{"compound": "α-quartz SiO2(0001) with 9.7 F per nm², after replacing 2.8 O per nm² by 2 F each", "system": "1.44 nm² cell", "method": "r2SCAN+rVV10", "initial mean Bader charge of surface Si later bonded to 1 added F [e]": 3.37, "mean net atomic charge (Bader) after modification, surface Si with 1 added F neighbors [e]": 3.39, "average initial length of the Si–O back bonds left unbroken by the modification, for surface Si atoms that bond to 1 added F [Å]": 1.610, "mean bond distance from surface Si carrying 1 added F to its back-bonded O neighbors, intact bonds, after modification [Å]": 1.602}
{"compound": "a rearranged form of bare β-Ga2O3(010), after adsorbing 20.4 H per nm²", "system": "1.37 nm² cell", "method": "r2SCAN+rVV10", "remark": "a rebuilt layer, which a real surface needn't reach", "average Bader charge before modification on lifted surface O bonded to 2 added H [e]": -1.32, "mean Bader charge of lifted surface O bonded to 2 H from the added atoms, after modification [e]": -1.19}